## PtMn2Ti3 (P4/mmm, No. 123)
r2SCAN meta-GGA results
interband ε2 (3 eV): 24
interband ε2 (5 eV): 11

## Al2Cu3Mg2 (R-3m, No. 166)
r2SCAN meta-GGA results
interband ε2 (0.5 eV): 47
interband ε2 (0.75 eV): 27
interband ε2 (1 eV): 10
interband ε2 (1.25 eV): 5.8
interband ε2 (1.5 eV): 5.3
interband ε2 (2 eV): 9.8

## ZnRh4HfSc2 (R-3m, No. 166)
r2SCAN meta-GGA results
interband ε2 (3 eV): 11
interband ε2 (5 eV): 16

## PtPdNi (Cmcm, No. 63)
r2SCAN meta-GGA results
interband ε2 (0.5 eV): 94
interband ε2 (0.75 eV): 72
interband ε2 (1 eV): 57
interband ε2 (1.25 eV): 48
interband ε2 (1.5 eV): 38
interband ε2 (2 eV): 22

## InIr2Nb2 (P4/mbm, No. 127)
r2SCAN meta-GGA results
interband ε2 (3 eV): 24
interband ε2 (5 eV): 17

## ZnAg3Mg4 (R-3m, No. 166)
r2SCAN meta-GGA results
interband ε2 (3 eV): 3.4
interband ε2 (5 eV): 2.0

## AlGa2Pd4Sc (R-3m, No. 166)
r2SCAN meta-GGA results
interband ε2 (3 eV): 9.7
interband ε2 (5 eV): 7.1

## AlNi3Si2 (P-3m1, No. 164)
r2SCAN meta-GGA results
interband ε2 (0.5 eV): 11
interband ε2 (0.75 eV): 7.4
interband ε2 (1 eV): 12
interband ε2 (1.25 eV): 20
interband ε2 (1.5 eV): 28
interband ε2 (2 eV): 20